## Cu₂ZrY (Amm2)
PET-MAD-S 1.6 (machine-learned potential) results
polycrystalline shear modulus in the Voigt-Reuss-Hill approximation: 22.33 GPa
isotropic Young's modulus in the Voigt–Reuss–Hill (VRH) scheme: 61.20 GPa
Voigt-Reuss-Hill Poisson ratio ν_VRH: 0.370
aggregate compressional wave velocity VP: 4.072 km/s
shear sound speed (polycrystalline): 1.847 km/s
Debye temperature (elastic): 230.4 K